r2SCAN run on YMg14Mn (space group Amm2) finished: net spin moment = 0.26 μB per atom
r²SCAN+rVV10 run on Na3LiU2Te6 (space group C2/m) finished: net spin moment = 0.00 μB per atom
r2SCAN run on CaCePt4 (space group F-43m) finished: net spin moment = 0.00 μB per atom
r²SCAN+U+rVV10 run on NaCrCl4 (space group C2/c) finished: net spin moment = 0.50 μB per atom